Simulation summary

According to GGA-PBEsol, a neutral Sn-on-Ni antisite in Ni$_3$InSnSe$_2$ (R$\bar{3}$m) (28-atom cell, from the pure elements) has a formation energy of 2.39 eV.
At the SOGGA level, the neutral C vacancy (site 3 of 3) in Ti$_3$Ta$_2$Al$_2$C$_3$ (R3m) (40-atom cell, from the pure elements) (remark: doubtful: it includes the strain energy of another functional's geometry) shows a formation energy of 3.34 eV.
According to HSE, a neutral Zn-on-In antisite in YZnIn$_2$ (P4/mmm) (32-atom cell, from the pure elements) (remark: doubtful: it includes the strain energy of another functional's geometry) has a formation energy of 0.34 eV.
At the PET-MAD-S 1.6+D3(BJ) (machine-learned potential) level, a neutral S self-interstitial in In$_2$Ga$_2$S$_3$Se$_3$ (Cm) (30-atom cell, from the pure elements) shows a formation energy of 1.28 eV.
At the GGA-PBEsol level, a neutral Si vacancy (site 10 of 12) in Si6C (R3m) (42-atom cell, Si-rich) shows a formation energy of 2.07 eV.
According to GGA-PBEsol, the neutral Hf vacancy in HfZrAsP (P$\bar{3}$m1) (32-atom cell, from the pure elements) has a formation energy of 3.76 eV.
According to GGA-PBEsol, a neutral As interstitial in Ni5GeAs (P4/mmm) (28-atom cell, from the pure elements) has a formation energy of 2.41 eV.
According to GGA-PBEsol, the neutral Si vacancy (4-fold site) in Si$_6$C$_5$Ge (C222) (48-atom cell, from the pure elements) (remark: doubtful: the cell isn't fully relaxed) has a formation energy of 6.02 eV.
According to r²SCAN, a neutral F vacancy in CoS2O6F2 (P-3) (33-atom cell, from the pure elements) (remark: doubtful: it includes the strain energy of another functional's geometry) has a formation energy of 3.93 eV.
At the MACE-MPA-0 (machine-learned potential) level, a neutral In-on-Ga antisite in ZrIn$_2$Ga (P4/mmm) (32-atom cell, from the pure elements) shows a formation energy of 0.34 eV.
According to HSE, the neutral Pt vacancy in Pt$_2$Pd$_3$ (I4/mmm) (25-atom cell, Pd-rich) (remark: doubtful: it includes the strain energy of another functional's geometry) has a formation energy of 1.17 eV.
According to HSE, a neutral S-on-Se antisite (next to 4 Zn) in Cd$_2$Zn$_3$S$_2$Se$_3$ (Cm) (30-atom cell, from the pure elements) (remark: doubtful: it includes the strain energy of another functional's geometry) has a formation energy of -0.13 eV.
At the MACE-MPA-0 (machine-learned potential) level, the neutral Y vacancy (11-fold site) in Y$_6$NiSb$_2$ (P$\bar{6}$2m) (27-atom cell, from the pure elements) shows a formation energy of 1.79 eV.
According to GGA-PBEsol, a neutral N interstitial defect in BaCo$_2$Ga$_9$ (P6/mmm) (24-atom cell, from the pure elements) has a formation energy of 0.61 eV.
At the PBEsol+D3(BJ) level, the neutral Al vacancy (site 2 of 4) in Ga$_3$Al$_4$As$_2$Sb$_5$ (P1) (28-atom cell, from the pure elements) (remark: doubtful: it includes the strain energy of another functional's geometry) shows a formation energy of 2.49 eV.
According to MACE-MPA-0+D3(BJ) (machine-learned potential), the neutral S vacancy (site 3 of 5) in Hf$_3$ZrS$_5$Te$_3$ (Pm) (24-atom cell, from the pure elements) has a formation energy of 3.99 eV.